Simulation summary

Compound; Case; Theory; Remark; Initial-state Ga 1s binding energy relative to the average for gallium in the defect-free film [eV]; ΔEB(Ga 1s, initial state) with respect to the same site in the defect-free cell [eV]
amorphous InGaZnO4 quenched at 270 K/ps; "Ga atom (bonded to 5 O; 3.55 Å from the defect) at interstitial H (charge +1; as a hydroxyl; nearest metals Zn at 2.4 Å, Zn at 2.5 Å, Zn at 2.6 Å, Ga at 2.6 Å and In at 2.6 Å)"; r²SCAN; "not checked against measurements; a learned potential made the glass; without the cell's charged background, about 0.2 eV higher per unit of positive charge; with the core hole its sign may differ"; -0.05; 0.06